Simulation summary

Calculations on the reaction Ru(tmm)(CO)3 → Ru(tmm)(CO)2* + CO (Ru(tmm)(CO)3 = tricarbonyl(trimethylenemethane)ruthenium) at a full inhibitor layer of butylphosphonic acid (bound by BuPO3H2 + OH* → PC4H10O3* + H2O; 5.4 per nm²) on amorphous Al<sub>2</sub>O<sub>3</sub> with 7.2 OH/nm² (1.11 nm² supercell, gas pressure 10 Pa) with transition-state theory on optB88-vdW//r2SCAN+rVV10 (remark: not checked against measurements; a structure isn't fully relaxed; a surface atom is drawn up, over an unknown barrier; from a constrained structure, not a true saddle; one patch of a glass that a learned potential made; the reference layer relaxed to a lower form; the slab has a lower form; with estimated vibrations) yield a base-10 logarithm of the unimolecular rate constant from the adsorbed state in s⁻¹ at 250 °C of -138.7.
Calculations on the reaction Hf(NMe2)4 → Hf(NMe2)3* + NMe2* (Hf(NMe2)4 = tetrakis(dimethylamido)hafnium) at a full inhibitor layer of 3-hexyne (bound by hexyne + H* → C6H11*; 2.8 per nm²) on Cu<sub>2</sub>O(100) with 5.6×10¹⁴ cm⁻² bridging OH (copper native oxide model) (1.43 nm² supercell, gas pressure 10 Pa) with transition-state theory on optB88-vdW//r2SCAN+rVV10 (remark: not checked against measurements; a higher saddle may lie on the way; an unconfirmed saddle; with estimated vibrations) yield a base-10 logarithm of the unimolecular rate constant from the adsorbed state in s⁻¹ at 250 °C of -13.7.
Calculations on the reaction Hf(NEtMe)4 → Hf(NEtMe)3* + NEtMe* (Hf(NEtMe)4 = tetrakis(ethylmethylamido)hafnium) at a full inhibitor layer of 3-hexyne (bound by hexyne → C6H9* + ½ H2; 3.2 per nm²) on bare Ru(0001) (1.57 nm² cell, gas at 10 Pa) with transition-state theory on optB88-vdW//r2SCAN+rVV10 (remark: not checked against measurements; from a constrained structure, not a true saddle; the inhibitors move aside, over an unknown barrier; with estimated vibrations) yield a base-10 logarithm of the unimolecular rate constant from the adsorbed state in s⁻¹ at 250 °C of -34.5.
With transition-state theory on optB88-vdW//r2SCAN+rVV10, we obtain for the reaction [C4H10N]* + HfCp(NMe2)3 → NMe2* + [C4H10N]Hf(C5H5)(NMe2)2 (HfCp(NMe2)3 = (cyclopentadienyl)tris(dimethylamido)hafnium) at a full inhibitor layer of butylamine (bound by BuNH2 → C4H10N* + ½ H2; 6.1 per nm²), less one molecule per cell, on W(110) (clean surface) (1.48 nm² supercell, gas pressure 10 Pa) (remark: not checked against measurements; from a constrained structure, not a true saddle; with estimated vibrations) a base-10 logarithm of the unimolecular rate constant from the adsorbed state in s⁻¹ at 250 °C of -70.9.
Calculations on the reaction O-[C3H9Si]* + Ru(EtCp)2 → O-Ru(EtCp)* + [C3H9Si]EtCp (Ru(EtCp)2 = bis(ethylcyclopentadienyl)ruthenium) at a full inhibitor layer of (dimethylamino)trimethylsilane (bound by SiMe3(NMe2) + H* → SiC3H9* + C2H7N; 0.7 per nm²) on methyl-functionalized amorphous SiO<sub>2</sub> (model of SiOCH) with 2.8 Si-CH<sub>3</sub>/nm² and 1.4 OH/nm² (1.45 nm² supercell, gas pressure 10 Pa) with transition-state theory on ωB97M-V//r2SCAN+rVV10 (remark: not checked against measurements; a higher saddle may lie on the way; from a constrained structure, not a true saddle; one patch of a glass that a learned potential made; the slab may have a lower form; with estimated vibrations) yield a base-10 logarithm of the unimolecular rate constant from the adsorbed state in s⁻¹ at 250 °C of -24.1.
With transition-state theory on rev-vdW-DF2//r2SCAN+rVV10, we obtain for the reaction [CH3O3S]* + HfCp(NMe2)3 → NMe2* + [CH3O3S]Hf(C5H5)(NMe2)2* (HfCp(NMe2)3 = (cyclopentadienyl)tris(dimethylamido)hafnium) at a full inhibitor layer of methanesulfonic acid (bound by MeSO3H + OH* → CH3SO3* + H2O; 4.2 per nm²), less one molecule per cell, on amorphous HfO<sub>2</sub> with 6.7 OH/nm² (1.19 nm² supercell, gas pressure 10 Pa) (remark: not checked against measurements; from a constrained structure, not a true saddle; one patch of a glass that a learned potential made; the reference layer relaxed to a lower form; with estimated vibrations) a base-10 logarithm of the unimolecular rate constant from the adsorbed state in s⁻¹ at 250 °C of -9.3.
Calculations on the reaction [C5HF6O2]* + HfCp(NMe2)3 → NMe2* + [C5HF6O2]Hf(C5H5)(NMe2)2 (HfCp(NMe2)3 = (cyclopentadienyl)tris(dimethylamido)hafnium) at a full inhibitor layer of hexafluoroacetylacetone (enol) (bound by Hhfac + NH2* → C5HO2F6* + NH3; 1.7 per nm²), less one molecule per cell, on amorphous Si<sub>3</sub>N<sub>4</sub> film surface with NH<sub>2</sub> and NH site densities of 4.3 and 4.3 nm⁻², respectively (1.16 nm² supercell, gas pressure 10 Pa) with transition-state theory on HSE06-D3(BJ)//r2SCAN+rVV10 (remark: not checked against measurements; a higher saddle may lie on the way; from a constrained structure, not a true saddle; its edge-sharing tetrahedra may be unusually reactive; one patch of a glass that a learned potential made; other bonds change too; the slab has a lower form; with estimated vibrations) yield a base-10 logarithm of the unimolecular rate constant from the adsorbed state in s⁻¹ at 250 °C of -11.6.
With transition-state theory on rev-vdW-DF2//r2SCAN+rVV10, we obtain for the reaction [C11H19O2]* + Hf(NMe2)4 → NMe2* + [C11H19O2]Hf(NMe2)3* (Hf(NMe2)4 = tetrakis(dimethylamido)hafnium) at a full inhibitor layer of 2,2,6,6-tetramethyl-3,5-heptanedione (enol) (bound by Hthd → C11H19O2* + ½ H2; 1.3 per nm²) on bare Cu(111) (1.48 nm² cell, gas at 10 Pa) (remark: not checked against measurements; an unconfirmed saddle; with estimated vibrations) a base-10 logarithm of the unimolecular rate constant from the adsorbed state in s⁻¹ at 250 °C of 12.9 and a log10 of the forward turnover frequency in s⁻¹ at 250 °C, neglecting the reverse reaction of 4.0.